Computed values

Task: estimate the PBE+rVV10L result for Ni.
Answer: C12 165.9 GPa, C44 135.0 GPa, maximum atom-resolved spin moment 0.623 μ_B, Poisson's ratio (Voigt–Reuss–Hill average) 0.296, longitudinal sound velocity v_l (polycrystalline) 6.083 km/s and aggregate shear-wave velocity V_S 3.277 km/s
As measured, Ni (Fm-3m) has a C12 of 152 GPa (single crystal, 293 K, adiabatic), a C44 of 118.5 GPa (single crystal, 298 K, demagnetised), an ordered moment of 0.6 μB (fcc, for Ni, 0 K, neutron diffraction), a Poisson's ratio of 0.31 (fcc, 298 K), a longitudinal speed of sound of 5.8 km/s (isotropic material) and a transverse speed of sound of 2990 m/s.